Calculated properties

At the PBEsol level, MgZnW2O8 [P2] (+1% uniaxial strain along [001], other dimensions held) (remark: doubtful) shows a hole effective mass mh* harmonically averaged over directions of 2.342 m₀.
At the PBE level, CoPt2NiSi4 [#6] shows an atomic volume of 13.7 Å³ per atom.
At the HSE06 level, a 2D slab of tin(II) selenide (SnSe) (at the lattice parameters of GeSe) shows an ionization energy of 4.41 eV.
At the r2SCAN level, Sr2FeO3F [#129] shows a largest atomic spin magnetic moment of 3.935 μ_B.
At the SevenNet-0 (machine-learned potential) level, TaGe [#225] (at the lattice parameters of HfGe) shows an elastic stiffness constant C11 of 170.4 GPa, an elastic stiffness constant C12 of 5.13 GPa and an elastic stiffness constant C44 of -2.64 GPa.
At the PBEsol level, YSc4InN6 [Cm] shows a me* of 0.26 m₀.
At the PBE level, LaFeGa3 [#194] shows a lattice parameter a of 6.340 angstrom and a lattice parameter c of 5.512 angstrom.
At the LDA level, SnSi3 [#42] (remark: doubtful: the gap is so narrow that the bands may be crossed or inverted) shows a calculated lowest direct bandgap of 0.313 eV.
According to r2SCAN, TiW [#11] has a lowest Γ-point phonon frequency excluding acoustic modes (imaginary reported as negative) of 134.9 cm⁻¹.
According to PBE, Cs3BiSbI9 [#156] has a ρ of 4.411 g/cm3, a mean nearest-neighbor separation of 3.294 angstrom, a lattice parameter a of 8.715 angstrom, a lattice parameter c of 10.71 angstrom and an average distance from the I site to the atoms in its nearest-neighbour shell of 3.079 angstrom.
According to PET-MAD-S 1.6+D3(BJ) (machine-learned potential), HgClI [#115] has an atomic volume of 33.8 Å³ per atom.
According to PBEsol, cubic caesium germanium bromide [#221] has an atomic volume of 32.6 Å³ per atom.
At the r2SCAN level, Ba2TiSnO6 [P4/mmm] (remark: doubtful: it includes the strain energy of another functional's geometry) shows a formation energy per atom of -2.95 eV atom⁻¹.
According to HSE06@PBE, Ba3W2O9 [R-3c] has a calculated E_gap of 5.30 eV.
Measurements on K2NiF4 (I4/mmm) find an ordered moment of 2 μB (K2NiF4 type, for Ni). At the LDA level, layered perovskite potassium tetrafluoronickelate (remark: not the ground state) shows a largest atomic spin magnetic moment of 1.677 μ_B.
At the MACE-MPA-0 (machine-learned potential) level, Li2TaNbO6 [#148] (uniaxially strained by +1% along [11-20]) shows an atomic volume of 11.1 Å³ per atom.
At the PBE+D3(BJ) level, ZrSnS2Se2 [#8] (under biaxial strain of +1.2% in the (100) plane) (remark: doubtful) shows an electronic DOS in a window of about ±0.2 eV centered on the Fermi energy of 0.189 states/eV per atom.
At the r2SCAN level, GeSi3O8 [P321] shows an atomic volume of 16.1 Å³ per atom.
In the lab, unstrained BaTiO3 (P4mm) shows a static permittivity of 1200 (at 1 MHz). According to PBEsol, tetragonal BaTiO3 [P4mm] (+5.4% shear strain between [110] and [001]) has an εs of 47.3.
When SiC (β, cubic, F-43m) is measured, the formation enthalpy is -65.3 kJ/mol (298 K). According to PBEsol, carborundum (SiC) [#15] (remark: doubtful: the cells may differ in a second way, such as a distortion that only some of them made, so their differences needn't come from the stated change) has a formation energy per atom of 0.51 eV atom⁻¹.
At the SCAN level, AuZnH2 [#123] shows an electronic DOS in a window of about ±0.2 eV centered on the Fermi energy of 0.128 states/eV per atom.
According to LDA, Al2TeSe [#160] (remark: doubtful) has a me* of 0.37 m₀.
According to PBE, TaNb3P4 [#6] (uniaxially strained by +0.5% along [001]) has a lattice parameter a of 6.377 angstrom, a unit-cell edge length b of 3.329 angstrom, a lattice parameter c of 6.621 angstrom, a ρ of 7.022 g/cm3, a mean nearest-neighbor separation of 2.453 angstrom and a distance from tantalum to the closest atom in its first coordination shell of 2.402 angstrom.
At the rev-vdW-DF2 level, AlB5P6 [#38] (3 GPa) shows a lattice parameter a of 6.545 angstrom, a unit-cell edge length b of 3.272 angstrom, a lattice parameter c of 17.48 angstrom, a ρ of 2.368 g/cm3, a mean nearest-neighbor separation of 1.879 angstrom and a distance from aluminum to the closest atom in its first coordination shell of 2.124 angstrom.